First-principles data

1. Ag at the Σ17 (410) symmetric tilt grain boundary ([001] tilt axis) in fcc Cu, Cu-site substitution, d = 2.2 Å from the GB plane, GB area per solute 0.79 nm²: r²SCAN (remark: this method missed its lab check) segregation energy relative to a substitutional site in bulk Cu (negative = favorable segregation) -0.19 eV